Calculated properties

| crystal | symmetry | method | remark | result |
|---|---|---|---|---|
| Ge$_5$S$_2$Se$_2$Te | R3m | PET-OMat-S (machine-learned potential) | - | single-crystal elastic constant C44 26.80 GPa; Hill-averaged Poisson ratio 0.260; longitudinal wave velocity of the polycrystalline aggregate 3.482 km s⁻¹; shear sound speed (polycrystalline) 1.984 km s⁻¹; Debye temperature from elastic constants 228.6 K |
| Tl$_2$HSeBr | P2$_1$/m | r2SCAN | without LO-TO splitting | top zone-centre optical mode 2342 cm-1 |